DFT results

Calculations on Pb2CdUO6 (P21/c, No. 14) with r2SCAN yield a me* of 25.00 m_0.
With r2SCAN, we obtain for ordered Mg0.5Zn0.5S (Cm, No. 8) a me* of 0.25 m_0.
Calculations on ZnPdO3 (R-3, No. 148) with r2SCAN yield a me* of 1.60 m_0.
With r²SCAN+rVV10, we obtain for Rb4Sc3UTe8 (R-3m) a me* of 0.66 m_0.
With r2SCAN, we obtain for YBi3V4O16 (C222) a me* of 2.20 m_0.
Calculations on silver vanadium phosphorus oxide (C2/m, No. 12) with r2SCAN yield a me* of 5.10 m_0.
Calculations on YbCoGaO4 (R3m, No. 160) with r²SCAN+U yield a me* of 42.00 m_0.
Calculations on C3H5N2O4PZn (P21/c, No. 14) with r²SCAN+rVV10 yield a me* of 3.40 m_0.
Calculations on AcFe2Cl8 (P-1, No. 2) with r²SCAN+U+rVV10 yield a me* of 33.00 m_0.
With r2SCAN, we obtain for KMg3AlSi3O10(OH)2 (P1, No. 1) a me* of 0.56 m_0.
With r²SCAN+rVV10, we obtain for C6H5BrN2 (P21/c, No. 14) a me* of 4.00 m_0.
Calculations on BiTaW2O10 (Amm2, No. 38) with r2SCAN yield a me* of 0.54 m_0.
With r²SCAN+rVV10, we obtain for BaAu2SiSe4 (I222, No. 23) a me* of 0.27 m_0.
With r²SCAN+rVV10, we obtain for C14H16Cl2N2O6 (P-1) a me* of 30.00 m_0.
With r2SCAN, we obtain for Li2Tl2US4 (C2/m, No. 12) a me* of 2.60 m_0.
Calculations on Pr3SbO7 (Cmcm, No. 63) with r2SCAN yield a me* of 0.57 m_0.